{"formula": "LaRhAl₄", "sg": "Pmma", "xc": "r2SCAN", "plasma energy ħω_p [eV]": 2.15, "Fermi-surface rms average of v_F [×10⁵ m/s]": 3.94, "ρ_0 × λ [×10⁻¹⁶ Ω m²]": 47.3, "smallest principal plasma frequency [eV]": 2.03, "maximum plasma frequency [eV]": 2.28, "resistivity–mean free path product along the best axis [×10⁻¹⁶ Ω m²]": 45.2}
{"formula": "Ba₂Rh₄Si₅", "sg": "Cmcm", "xc": "r2SCAN", "plasma energy ħω_p [eV]": 0.89, "Fermi-surface rms average of v_F [×10⁵ m/s]": 1.90, "ρ_0 × λ [×10⁻¹⁶ Ω m²]": 137, "smallest principal plasma frequency [eV]": 0.85, "maximum plasma frequency [eV]": 0.93, "resistivity–mean free path product along the best axis [×10⁻¹⁶ Ω m²]": 128}
{"formula": "Sr₂Ga₇Si", "sg": "P4̄m2", "xc": "r2SCAN", "plasma energy ħω_p [eV]": 5.18, "Fermi-surface rms average of v_F [×10⁵ m/s]": 9.67, "ρ_0 × λ [×10⁻¹⁶ Ω m²]": 19.5, "smallest principal plasma frequency [eV]": 1.78, "maximum plasma frequency [eV]": 6.21, "resistivity–mean free path product along the best axis [×10⁻¹⁶ Ω m²]": 13.9}
{"formula": "Cu3Pd4O12", "sg": "Im-3", "xc": "r2SCAN", "plasma energy ħω_p [eV]": 2.20, "Fermi-surface rms average of v_F [×10⁵ m/s]": 2.17, "ρ_0 × λ [×10⁻¹⁶ Ω m²]": 25.6}
{"formula": "La₁₂Co₆Cu", "sg": "Im3̄", "xc": "r2SCAN", "plasma energy ħω_p [eV]": 1.94, "Fermi-surface rms average of v_F [×10⁵ m/s]": 2.09, "ρ_0 × λ [×10⁻¹⁶ Ω m²]": 30.5, "degree of transport spin polarisation [%]": 4}
{"formula": "Y₂Ni₂Al", "sg": "C2/c", "xc": "r2SCAN", "plasma energy ħω_p [eV]": 2.91, "Fermi-surface rms average of v_F [×10⁵ m/s]": 2.78, "ρ_0 × λ [×10⁻¹⁶ Ω m²]": 17.7, "smallest principal plasma frequency [eV]": 2.50, "maximum plasma frequency [eV]": 3.28, "resistivity–mean free path product along the best axis [×10⁻¹⁶ Ω m²]": 14.9}
{"formula": "NbW₂MoS₈", "sg": "Pmm2", "xc": "r²SCAN+rVV10", "plasma energy ħω_p [eV]": 1.65, "Fermi-surface rms average of v_F [×10⁵ m/s]": 3.06, "ρ_0 × λ [×10⁻¹⁶ Ω m²]": 55.9, "smallest principal plasma frequency [eV]": 0.83, "maximum plasma frequency [eV]": 2.21, "resistivity–mean free path product along the best axis [×10⁻¹⁶ Ω m²]": 30.7}
{"formula": "Y12Zn6Sn", "sg": "Im-3", "xc": "r2SCAN", "plasma energy ħω_p [eV]": 1.42, "Fermi-surface rms average of v_F [×10⁵ m/s]": 1.97, "ρ_0 × λ [×10⁻¹⁶ Ω m²]": 50.4}
{"formula": "Mg₈Au₂Ga₃", "sg": "Cmmm", "xc": "r2SCAN", "plasma energy ħω_p [eV]": 4.89, "Fermi-surface rms average of v_F [×10⁵ m/s]": 7.52, "ρ_0 × λ [×10⁻¹⁶ Ω m²]": 16.3, "smallest principal plasma frequency [eV]": 4.35, "maximum plasma frequency [eV]": 5.77, "resistivity–mean free path product along the best axis [×10⁻¹⁶ Ω m²]": 11.9}
{"formula": "Ta3Nb7", "sg": "C2/m", "xc": "r2SCAN", "plasma energy ħω_p [eV]": 7.16, "Fermi-surface rms average of v_F [×10⁵ m/s]": 5.12, "ρ_0 × λ [×10⁻¹⁶ Ω m²]": 5.30, "smallest principal plasma frequency [eV]": 7.09, "maximum plasma frequency [eV]": 7.20, "resistivity–mean free path product along the best axis [×10⁻¹⁶ Ω m²]": 5.24}
{"formula": "Sr₃CaFe₄O₁₂", "sg": "P4/mmm", "xc": "r²SCAN+U", "plasma energy ħω_p [eV]": 3.36, "Fermi-surface rms average of v_F [×10⁵ m/s]": 6.90, "ρ_0 × λ [×10⁻¹⁶ Ω m²]": 31.1, "smallest principal plasma frequency [eV]": 3.35, "maximum plasma frequency [eV]": 3.36, "resistivity–mean free path product along the best axis [×10⁻¹⁶ Ω m²]": 31.0}
{"formula": "Ba₂Au₃Zn₆", "sg": "P6̄2m", "xc": "r2SCAN", "plasma energy ħω_p [eV]": 4.17, "Fermi-surface rms average of v_F [×10⁵ m/s]": 5.57, "ρ_0 × λ [×10⁻¹⁶ Ω m²]": 17.6, "smallest principal plasma frequency [eV]": 3.68, "maximum plasma frequency [eV]": 5.02, "resistivity–mean free path product along the best axis [×10⁻¹⁶ Ω m²]": 12.1}
{"formula": "Y₃HfRh₄", "sg": "P4/mmm", "xc": "r2SCAN", "plasma energy ħω_p [eV]": 4.31, "Fermi-surface rms average of v_F [×10⁵ m/s]": 5.23, "ρ_0 × λ [×10⁻¹⁶ Ω m²]": 15.3, "smallest principal plasma frequency [eV]": 3.74, "maximum plasma frequency [eV]": 5.26, "resistivity–mean free path product along the best axis [×10⁻¹⁶ Ω m²]": 11.4}
{"formula": "LaIrCuAl5", "sg": "Imm2", "xc": "r2SCAN", "plasma energy ħω_p [eV]": 4.47, "Fermi-surface rms average of v_F [×10⁵ m/s]": 6.65, "ρ_0 × λ [×10⁻¹⁶ Ω m²]": 17.2, "smallest principal plasma frequency [eV]": 4.03, "maximum plasma frequency [eV]": 4.84, "resistivity–mean free path product along the best axis [×10⁻¹⁶ Ω m²]": 13.5}
{"formula": "La₂Cr₂C₂N", "sg": "C2/m", "xc": "r2SCAN", "plasma energy ħω_p [eV]": 2.51, "Fermi-surface rms average of v_F [×10⁵ m/s]": 2.57, "ρ_0 × λ [×10⁻¹⁶ Ω m²]": 21.7, "smallest principal plasma frequency [eV]": 1.59, "maximum plasma frequency [eV]": 3.53, "resistivity–mean free path product along the best axis [×10⁻¹⁶ Ω m²]": 11.6}
{"formula": "Ti₄NbZn₃", "sg": "Pmmm", "xc": "r2SCAN", "plasma energy ħω_p [eV]": 3.01, "Fermi-surface rms average of v_F [×10⁵ m/s]": 2.79, "ρ_0 × λ [×10⁻¹⁶ Ω m²]": 16.7, "smallest principal plasma frequency [eV]": 2.15, "maximum plasma frequency [eV]": 3.65, "resistivity–mean free path product along the best axis [×10⁻¹⁶ Ω m²]": 12.4}
{"formula": "V₄CAs₂", "sg": "Pbam", "xc": "r2SCAN", "plasma energy ħω_p [eV]": 2.33, "Fermi-surface rms average of v_F [×10⁵ m/s]": 2.21, "ρ_0 × λ [×10⁻¹⁶ Ω m²]": 21.6, "smallest principal plasma frequency [eV]": 1.31, "maximum plasma frequency [eV]": 3.15, "resistivity–mean free path product along the best axis [×10⁻¹⁶ Ω m²]": 12.9}
{"formula": "quaternary Heusler CrFeCoGa", "sg": "F4̄3m", "xc": "r2SCAN", "plasma energy ħω_p [eV]": 1.27, "Fermi-surface rms average of v_F [×10⁵ m/s]": 1.49, "ρ_0 × λ [×10⁻¹⁶ Ω m²]": 50.3, "degree of transport spin polarisation [%]": 14}
{"formula": "Sc2Pd8Au", "sg": "C2/m", "xc": "r2SCAN", "plasma energy ħω_p [eV]": 4.22, "Fermi-surface rms average of v_F [×10⁵ m/s]": 5.56, "ρ_0 × λ [×10⁻¹⁶ Ω m²]": 16.5, "smallest principal plasma frequency [eV]": 3.87, "maximum plasma frequency [eV]": 4.76, "resistivity–mean free path product along the best axis [×10⁻¹⁶ Ω m²]": 13.3}
{"formula": "HfIrPtZn", "sg": "F4̄3m", "xc": "r2SCAN", "plasma energy ħω_p [eV]": 5.80, "Fermi-surface rms average of v_F [×10⁵ m/s]": 6.41, "ρ_0 × λ [×10⁻¹⁶ Ω m²]": 9.75}
{"formula": "hafnium diantimonide (HfSb₂)", "sg": "P4/nmm", "xc": "r2SCAN", "plasma energy ħω_p [eV]": 4.22, "Fermi-surface rms average of v_F [×10⁵ m/s]": 6.51, "ρ_0 × λ [×10⁻¹⁶ Ω m²]": 19.3, "smallest principal plasma frequency [eV]": 2.21, "maximum plasma frequency [eV]": 4.93, "resistivity–mean free path product along the best axis [×10⁻¹⁶ Ω m²]": 14.7}
{"formula": "Ba₂Cd₃In", "sg": "Cm", "xc": "r2SCAN", "plasma energy ħω_p [eV]": 2.74, "Fermi-surface rms average of v_F [×10⁵ m/s]": 3.96, "ρ_0 × λ [×10⁻¹⁶ Ω m²]": 31.5, "smallest principal plasma frequency [eV]": 2.23, "maximum plasma frequency [eV]": 3.07, "resistivity–mean free path product along the best axis [×10⁻¹⁶ Ω m²]": 25.1}
{"formula": "Hf₃TaV₈", "sg": "P3m1", "xc": "r2SCAN", "plasma energy ħω_p [eV]": 2.08, "Fermi-surface rms average of v_F [×10⁵ m/s]": 1.49, "ρ_0 × λ [×10⁻¹⁶ Ω m²]": 19.9, "smallest principal plasma frequency [eV]": 1.62, "maximum plasma frequency [eV]": 2.28, "resistivity–mean free path product along the best axis [×10⁻¹⁶ Ω m²]": 17.0}
{"formula": "VMoCr2", "sg": "F-43m", "xc": "r2SCAN", "plasma energy ħω_p [eV]": 5.24, "Fermi-surface rms average of v_F [×10⁵ m/s]": 3.96, "ρ_0 × λ [×10⁻¹⁶ Ω m²]": 8.28, "degree of transport spin polarisation [%]": 7}
{"formula": "HfZrNi₂Cu₂Al₂", "sg": "P4̄m2", "xc": "r2SCAN", "plasma energy ħω_p [eV]": 3.60, "Fermi-surface rms average of v_F [×10⁵ m/s]": 4.29, "ρ_0 × λ [×10⁻¹⁶ Ω m²]": 16.8, "smallest principal plasma frequency [eV]": 3.60, "maximum plasma frequency [eV]": 3.62, "resistivity–mean free path product along the best axis [×10⁻¹⁶ Ω m²]": 16.7}
{"formula": "Ru₂HfAl", "sg": "P4/mmm", "xc": "r2SCAN", "plasma energy ħω_p [eV]": 5.20, "Fermi-surface rms average of v_F [×10⁵ m/s]": 5.77, "ρ_0 × λ [×10⁻¹⁶ Ω m²]": 11.4, "smallest principal plasma frequency [eV]": 5.06, "maximum plasma frequency [eV]": 5.27, "resistivity–mean free path product along the best axis [×10⁻¹⁶ Ω m²]": 10.1}
{"formula": "Ce₃Sn", "sg": "Pm3̄m", "xc": "r2SCAN", "plasma energy ħω_p [eV]": 2.62, "Fermi-surface rms average of v_F [×10⁵ m/s]": 2.32, "ρ_0 × λ [×10⁻¹⁶ Ω m²]": 21.7, "degree of transport spin polarisation [%]": -73}
{"formula": "B2 YCd", "sg": "Pm3̄m", "xc": "r2SCAN", "plasma energy ħω_p [eV]": 4.30, "Fermi-surface rms average of v_F [×10⁵ m/s]": 4.78, "ρ_0 × λ [×10⁻¹⁶ Ω m²]": 13.2}
{"formula": "MgTiTa", "sg": "P4/nmm", "xc": "r2SCAN", "plasma energy ħω_p [eV]": 3.57, "Fermi-surface rms average of v_F [×10⁵ m/s]": 3.46, "ρ_0 × λ [×10⁻¹⁶ Ω m²]": 14.0, "smallest principal plasma frequency [eV]": 2.73, "maximum plasma frequency [eV]": 3.92, "resistivity–mean free path product along the best axis [×10⁻¹⁶ Ω m²]": 11.5}
{"formula": "Mg3Ni20P6", "sg": "Fm-3m", "xc": "r2SCAN", "plasma energy ħω_p [eV]": 1.16, "Fermi-surface rms average of v_F [×10⁵ m/s]": 2.05, "ρ_0 × λ [×10⁻¹⁶ Ω m²]": 79.8}
{"formula": "La2Co3CuGe4", "sg": "P-4m2", "xc": "r2SCAN", "plasma energy ħω_p [eV]": 2.12, "Fermi-surface rms average of v_F [×10⁵ m/s]": 2.50, "ρ_0 × λ [×10⁻¹⁶ Ω m²]": 29.2, "smallest principal plasma frequency [eV]": 2.04, "maximum plasma frequency [eV]": 2.27, "resistivity–mean free path product along the best axis [×10⁻¹⁶ Ω m²]": 26.8}
{"formula": "LaMg₄Ga₂", "sg": "Cmmm", "xc": "r2SCAN", "plasma energy ħω_p [eV]": 4.70, "Fermi-surface rms average of v_F [×10⁵ m/s]": 6.81, "ρ_0 × λ [×10⁻¹⁶ Ω m²]": 16.5, "smallest principal plasma frequency [eV]": 4.55, "maximum plasma frequency [eV]": 4.94, "resistivity–mean free path product along the best axis [×10⁻¹⁶ Ω m²]": 15.4}